PBEsol run on CsTlNb2O7 (space group P4/mmm), on the lattice of CsBiNb2O7 finished: average nearest-neighbor distance = 2.106 Å, mean Tl-site bond distance (CN = 12) = 2.717 Å
LDA run on HfGeTiO6 (space group P3m1), on the lattice of HfZrTiO6 finished: average nearest-neighbor distance = 2.030 Å, mean Ge-site bond distance (CN = 8) = 2.088 Å
PBEsol run on Pb6SiO8 (space group P6_3mc), on the lattice of Sn6SiO8 finished: average nearest-neighbor distance = 1.996 Å, mean Pb-site bond distance (CN = 2) = 2.180 Å
LDA run on BiInSe3, two-dimensional structure finished: average nearest-neighbor distance = 2.740 Å, distance between the outermost atomic planes = 6.738 Å, length of lattice vector a = 3.992 Å, unit cell dimension b = 6.932 Å, Se-site bond distance averaged over the first neighbor shell = 2.846 Å
PBE run on Hf3WO8 (space group Cmmm), -1.5% biaxial strain in the (001) plane, other dimensions held finished: average nearest-neighbor distance = 2.035 Å, minimum distance from Hf to its nearest neighbors = 2.049 Å, largest Hf–ligand distance in the first coordination shell = 2.102 Å
PBEsol run on GeSi3 (space group Cm), +1.5% uniaxial strain along [100], other dimensions held finished: average nearest-neighbor distance = 2.378 Å, minimum distance from Si to its nearest neighbors = 2.359 Å, largest Si–ligand distance in the first coordination shell = 2.439 Å
PBEsol run on rocksalt CeTe, +1.5% biaxial strain in the (001) plane, other dimensions held finished: average nearest-neighbor distance = 3.116 Å, minimum distance from Ce to its nearest neighbors = 3.116 Å, largest Ce–ligand distance in the first coordination shell = 3.163 Å
PBE run on Y3NbO7 (space group Cmmm), on the lattice of La3NbO7 finished: average nearest-neighbor distance = 2.179 Å, Y-site bond distance averaged over the first neighbor shell = 2.499 Å